Simulation summary

Q: What does r²SCAN+rVV10 give for the (02-21) surface of In2SnBr6 [R3]?
A: The surface energy σ is 0.20 J/m^2.

Task: estimate the an optimally tuned hybrid (PBE-based, with a spin-orbit correction) result for Mg<sub>2</sub>HgCdSe<sub>4</sub> [I-42m].
Answer: calculated energy difference ΔE<sub>g</sub> between the smallest direct and fundamental band gaps using the optimally tuned (OT) hybrid 0.00 eV